{"formula": "Ag4AlCa", "sg": "F-43m", "xc": "r2SCAN", "E_f [eV/atom]": -0.11}